First-principles data

DFT (r2SCAN) run on ReWTe3S, sheet finished: N(E) within ~0.2 eV of EF = 0.325 states/eV per atom